DFT results

Crystal; Space group; Case; Theory; Electron conductivity effective mass m*_c (n = 10²⁰ cm⁻³, T = 600 K) [m_e]; p-type conductivity mass at 600 K and a doping level of 10²⁰ cm⁻³ [m_e]
HfTeS; P2/m; temperature: 600, doping: 20; r2SCAN with spin-orbit coupling; 0.82; 0.36